First-principles data

compound & symmetry & case & theory & result \\
\hline
intermetallic LaPdPb & P6_3mc, no. 186 & - & PET-OMAD-S (machine-learned potential) & arithmetic mean of the Voigt and Reuss shear moduli 18.43 GPa; Young's modulus E in the Hill approximation 50.70 GPa; c11 110.4 GPa; c12 87.13 GPa; c13 52.32 GPa; c33 64.23 GPa \\
Co2MnNiB2 (cobalt manganese nickel boride) & Fmm2, no. 42 & - & MACE-MPA-0 (machine-learned potential) & B_0 195 GPa \\
intermetallic Y3Ag2In & P4/mmm, no. 123 & - & PET-OMAD-S (machine-learned potential) & E_form -0.42 eV/atom \\
CdHg3S2Te2 & R3m & - & Stillinger-Weber (force field) & lowest zone-centre optic mode frequency (negative when imaginary) 32.26 cm⁻¹ \\
intermetallic Fe2CoIr6 & P-31m, no. 162 & (0001)-plane biaxial strain: +4.5% & optB88-vdW & average volume per atom 14.6 Å³/atom \\
La2YScO6 & P1 & - & DD-RSH-CAM & calculated band gap E_g 7.03 eV \\
WC-type MoP & - & (11-20)-plane biaxial strain: +2% & r²SCAN & bulk resistivity at room temperature 12.7 μΩ-cm \\
C3NbSiW & P3m1, no. 156 & - & r2SCAN-L & E_form 0.17 eV/atom \\
RbLaF4 & P4/mmm & - & GGA-PBEsol & directionally averaged long-wavelength refractive index 1.542; birefringence (n_e − n_o) -0.042 \\
S5TeTi2W & P3m1, no. 156 & - & LDA & E_form -1.08 eV/atom \\
AuCuSc2Te4 (gold copper scandium telluride) & I-42m, no. 121 & in the AuCuIn2Te4 lattice & r²SCAN & calculated direct band gap 0.891 eV \\
AuAlS2 (gold aluminum sulfide) & C2/c, no. 15 & (001)-plane biaxial strain: -0.75% & GW (G₀W₀@HSE06) & calculated band gap E_g 1.53 eV \\